At the HISS level, Sr3Au4Al2 in C2/m shows a density of states within about 0.2 eV of the Fermi level of 0.447 states/eV per atom. According to r2SCAN+rVV10, the (100) surface of ZrCoGe in Pnma (13.0 Å film) has a density of states within about 0.2 eV of the Fermi level of 0.676 states/eV per atom. At the r2SCAN+rVV10 level, the (010) surface of MgNiSi in Pnma (9.9 Å film) shows a density of states within about 0.2 eV of the Fermi level of 0.403 states/eV per atom. According to r²SCAN, a (001)-oriented film of Cu$_3$Au$_2$ (about 15 Å thick) has a density of states within about 0.2 eV of the Fermi level of 0.284 states/eV per atom.